Calculated properties

NiPd4In (space group Cmmm, no. 65)
functional: DFT-PBEsol
DOS near EF (about ±0.2 eV): 0.942 states/eV per atom
DOS spin polarization near EF: -37.95 %
Hill shear modulus: 57.57 GPa
Hill Young's modulus EH: 156.3 GPa
maximum local spin moment: 0.436 μB
Poisson's ratio (Voigt–Reuss–Hill average): 0.358

Ta2W5 (space group C2/m, no. 12)
functional: DFT (r2SCAN)
DOS near EF (about ±0.2 eV): 0.389 states/eV per atom